When Sc4ZrS (space group C2/c) (P = 1 GPa) is calculated with PBEsol, the near-Fermi-level density of states (DOS, window half-width ≈ 0.4 eV) is 1.023 states/eV per atom. When MgCuHfO4 (space group Imma) is calculated with r²SCAN, the near-Fermi-level density of states (DOS, window half-width ≈ 0.4 eV) is 0.125 states/eV per atom, the spin polarization P close to the Fermi level is -92.12 % and the maximum atom-resolved spin moment is 0.705 μ_B. We ran AM05 on CrPSiO (space group Pmc21) (up-up-down-down magnetic structure) and found that its near-Fermi-level density of states (DOS, window half-width ≈ 0.4 eV) is 0.377 states/eV per atom, its maximum atom-resolved spin moment is 3.136 μ_B and its E − E(FM start) is -86.68 meV per Cr atom. When 4Hc-TaSe2 (under +2.25% shear between [11-20] and [0001]) is calculated with rev-vdW-DF2, the near-Fermi-level density of states (DOS, window half-width ≈ 0.4 eV) is 0.677 states/eV per atom, the energy relative to the unstrained structure is 0.463 meV per atom and the τ_shear is 0.294 GPa.